Calculated properties

[r2SCAN] Sr3Ga4Ge2 (C2/m): abs. cross section per particle volume (small sphere in water, 400–700 nm) = 12 μm²/μm³, abs. cross section per particle volume (small sphere in water, 700–1350 nm) = 7.4 μm²/μm³
[r2SCAN+rVV10] monoclinic Y₃Se₂S₂ (C2/m): ρλ product along the least favorable axis = 37.3 ×10⁻¹⁶ Ω m²
[r2SCAN+U+rVV10] trigonal SnMn₂K₃Br₉ (P-3m1): K 3p electron count per atom (filled states) = 6.0, VBM-referenced center of mass of the occupied K 3p partial DOS = -13.67 eV, Mn 3d electron count per atom (filled states) = 5.2, VBM-referenced center of mass of the occupied Mn 3d partial DOS = -3.86 eV, Sn 5s electron count per atom (filled states) = 1.9, VBM-referenced center of mass of the occupied Sn 5s partial DOS = -4.97 eV
[r2SCAN+rVV10] orthorhombic AuRbH (Cmmm): bulk-to-shear modulus ratio = 2.59, P-wave velocity V_P = 2.10 km s⁻¹, transverse speed of sound = 1.06 km s⁻¹, average acoustic velocity = 1.19 km s⁻¹, Θ_D = 123 K, minimum phonon thermal conductivity = 0.29 W/(m K)
[r2SCAN] orthorhombic AuPt₂Sr₂ (Immm): Drude plasma frequency = 4.00 eV, r.m.s. Fermi speed = 6.74 ×10⁵ m/s, resistivity–mean free path product (ρλ) = 21.9 ×10⁻¹⁶ Ω m², smallest principal plasma frequency = 3.17 eV, Drude plasma energy (maximum over directions) = 4.80 eV, electrical resistivity times electron mean free path (ρ·λ) for transport along the best axis = 17.3 ×10⁻¹⁶ Ω m²
[r2SCAN+rVV10] Cd(SH)2 (P-1): EFG tensor eigenvalue V_zz for Cd = 5.25 ×10²¹ V/m², Cd quadrupolar asymmetry parameter η_Q = 0.46
[r2SCAN] hexagonal In₃AuAgPtY₃ (P-6): ħω_p (intraband, unscreened) = 3.73 eV, minimum unscreened plasma energy over polarizations = 2.49 eV, lowest plasmon energy = 12.40 eV, −ε_1/ε_2 at 633 nm = 0.07, opaque-surface solar absorptance α_sol = 42 %, visible light transmittance of a 10 nm film = 26 %
[r2SCAN] BiGaO2S (P4mm): electron effective mass m* = 0.32 m_0